crystal, symmetry, theory, energy relative to the Cmmm structure [meV/atom]
ordered Mg₀.₇₅Zn₀.₂₅O, "P4/mmm, No. 123", rigid-ion Morse (force field), 0.55
CoFe, Pm-3m, MACE-MPA-0 (machine-learned potential), -54.11